Simulation summary

* Ni at the (10$\bar{1}$2)[1$\bar{2}$10] symmetric tilt grain boundary in hcp Ru, substituting for Ru, 1.46 solute atoms per nm²: r²SCAN d$_{min}$(Ni-Ru) 2.50 Å, Bader-analysis charge state of the nickel solute (negative = electrons gained) -0.02 e, normal expansion relative to the clean grain boundary -0.05 Å